First-principles data

HSE06 run on cubic PtGeTe in P2_13, neutral Te monovacancy, 24-atom simulation cell finished: calculated widest gap near the Fermi level = 0.375 eV, calculated gap between filled and empty levels = 0.375 eV